Calculated properties

[ωB97X-D3(BJ)] intermediate of the gas-phase reaction Ru(C2H5)Cp(CO)2 + C6H5OH → Ru(OC6H5)Cp(CO)2 + C2H6, singlet, whose only reacting bonds are the old Ru-C and the new H-C, off the path; second reactant: a molecular model of a phenolic hydroxyl; surface modeled: an oxidised carbon mask, or a resist: r_Ru–C (bond cleaved in the reaction) = 2.57 angstrom, MBO(Ru–C) for the bond broken during the reaction = 0.35, r_H–O (bond cleaved in the reaction) = 2.27 angstrom, MBO(H–O) for the bond broken during the reaction = 0.09, ruthenium–oxygen distance for the bond that the reaction forms = 3.68 angstrom, Mayer bond order of the Ru–O bond formed in the reaction = 0.00
[ωB97X-D3(BJ)] the transition state of the gas-phase protolysis Ru(C2H5)Cp(CO)2 + HBr → RuCpBr(CO)2 + C2H6, singlet path, step 2 of 2: r_Ru–C (bond cleaved in the reaction) = 2.78 angstrom, MBO(Ru–C) for the bond broken during the reaction = 0.20, r_H–Br (bond cleaved in the reaction) = 2.66 angstrom, MBO(H–Br) for the bond broken during the reaction = 0.04, ruthenium–bromine distance for the bond that the reaction forms = 3.30 angstrom, Mayer bond order of the Ru–Br bond formed in the reaction = 0.23
[ωB97X-D3(BJ)] the reactant complex of the gas-phase reaction Ru(C2H5)Cp(CO)2 + SiF(OH)(OSiH3)2 → Ru(OSiF(OSiH3)2)Cp(CO)2 + C2H6, singlet; second reactant: a molecular model of a silanol beside a fluoride; surface modeled: silica: r_Ru–C (bond cleaved in the reaction) = 2.14 angstrom, MBO(Ru–C) for the bond broken during the reaction = 0.90, r_H–O (bond cleaved in the reaction) = 0.97 angstrom, MBO(H–O) for the bond broken during the reaction = 0.87, ruthenium–oxygen distance for the bond that the reaction forms = 3.75 angstrom, Mayer bond order of the Ru–O bond formed in the reaction = 0.00
[ωB97X-D3(BJ)] the transition state of the gas-phase reaction RuCp2 + Si(OH)(OSiH3)3 → RuCp(OH) + Si(OSiH3)3(cyclo[CHCHCHCHCH]), singlet path, step 2 of 2; second reactant: a molecular model of a lone silanol; surface modeled: silica (remark: another of the model's groups binds in the highest saddle, which may lie too low): r_Ru–C (bond cleaved in the reaction) = 2.27 angstrom, MBO(Ru–C) for the bond broken during the reaction = 1.01, r_Si–O (bond cleaved in the reaction) = 2.75 angstrom, MBO(Si–O) for the bond broken during the reaction = 0.09, ruthenium–oxygen distance for the bond that the reaction forms = 2.08 angstrom, Mayer bond order of the Ru–O bond formed in the reaction = 0.54
[ωB97X-D3(BJ)] gas-phase ligand exchange Ru(CH₂CHCH₂)₂(cod) + Si₂H₆ → RuH(CH₂CHCH₂)(cod) + CH₂CHCH₂SiH₂SiH₃, cod: 1,5-cyclooctadiene: first reactant's reacting Ru–C bond length = 2.17 angstrom, MBO(Ru–C) for the reacting bond in the first reactant = 1.85, first reactant's Hirshfeld charge on ruthenium = 0.40 e, length of the reacting Si–H bond in the second reactant = 1.49 angstrom, Mayer bond order in reactant 2 of the Si–H bond involved in the reaction = 0.95, Hirshfeld partial charge on Si at the reaction site of the second reactant = 0.2 e
[ωB97X-D3(BJ)] the gas-phase ligand exchange RuCl4 + Zn(C2H5)2 → Ru(C2H5)Cl3 + Zn(C2H5)Cl (remark: a ground state's spin is unsure): newly formed Ru–C bond distance in product 1 = 1.98 angstrom, MBO(Ru–C) for the new bond in the first product = 1.07, Hirshfeld charge q(Ru) in the first product = 0.50 e
[ωB97X-D3(BJ)] gas-phase reaction RuCp2 + Si(OCH3)(OSiH3)3 → Ru(CH3O)Cp + Si(OSiH3)3(cyclo[CHCHCHCHCH]), second reactant: a molecular model of a methoxy group; surface modeled: silica: first reactant's reacting Ru–C bond length = 2.17 angstrom, MBO(Ru–C) for the reacting bond in the first reactant = 2.44, first reactant's Hirshfeld charge on ruthenium = 0.30 e, length of the reacting Si–O bond in the second reactant = 1.62 angstrom, Mayer bond order in reactant 2 of the Si–O bond involved in the reaction = 1.24, Hirshfeld partial charge on Si at the reaction site of the second reactant = 0.6 e